amorphous In-Zn oxide (In:Zn = 1:5), In atom (bonded to 5 O; 3.07 Å from the defect) at interstitial H (charge -1; as H on metal; nearest metals Zn at 1.6 Å, Zn at 1.7 Å, Zn at 2.4 Å, Zn at 2.5 Å and In at 3.1 Å); r²SCAN (remark: not checked against measurements; a learned potential made the glass; usually not the lowest form at this charge; without the cell's charged background, about 0.2 eV higher per unit of positive charge; with the core hole its sign may differ); In 1s BE shift (initial state only) vs. mean In BE of the defect-free film -0.14 eV; initial-state ΔBE(In 1s) vs. the same atom without the defect -0.06 eV
Si, Se–Au complex (Se_Si–Au_Si), net magnetization 1 μB (q = 0), 0 μB (q = -1); HSE06 (remark: such barriers missed their lab check, and real ones can be far lower); activation barrier for capture of an electron at charge 0, Marcus model 0.00 eV; Marcus hole-capture barrier, q = -1 1.22 eV
Li-doped antipolar orthorhombic Pbca Hf0.5Zr0.5O2 with 6.25% Li on the cation sites and 4.69% charge-compensating O vacancies on the O sites, zero stress, one Hf15Zr15Li2O61 special quasirandom structure (SQS); r2SCAN+rVV10; V/N_cation 33.30 Å³
gaseous SnF(OH), name: fluoro(hydroxo)tin; binary-encounter-Bethe (BEB) theory on Hartree-Fock orbitals with an ωB97M-V threshold (remark: this method missed its lab check); maximum of the total ionization cross section σ_ion(E) for electron collisions 6.09 Å²